DFT results

compound	space group	system	theory	result
GdYN2	P-6m2	at 10 GPa	AM05+U	net magnetization 1.75 μB per atom
Pb₄SeTe₃	P3m1	-	HSEsol	theoretical bandgap 1.44 eV